At the DFT (PBE) level, La4PdCoO8 (C2/m) shows an avg. NN distance at the Co site (6 neighbors) of 2.057 angstrom.